Calculated properties

Crystal; System; Functional; Remark; +2/0 transition level above the VBM of bixbyite In₂O₃ [eV]
extra oxygen atom in an interstitial position near the boundary between Al₂O₃ (amorphous) and In₂O₃(001) (bixbyite); 2.7 Å into the amorphous Al2O3 from interface 2, bonded to 1 Al + 1 In + 1 O at charge +2, bonded to 3 Al at charge -2; TASK; "one site in one model; the glass itself may hold the carrier; not converged with the cell's size; its depth differs with its charge; the same calculation in HSE06 missed its lab check"; 0.52